r2SCAN+rVV10 run on PtIrBa2N (P4/mmm, No. 123) finished: interband ε_2 at 3 eV = 11, interband ε_2 at 5 eV = 4.5
r²SCAN run on CrTa3B8 (P6/mmm, No. 191) finished: interband ε_2 at 0.5 eV = 104, interband ε_2 at 0.75 eV = 90, interband ε_2 at 1 eV = 63, interband ε_2 at 1.25 eV = 36, interband ε_2 at 1.5 eV = 29, interband ε_2 at 2 eV = 19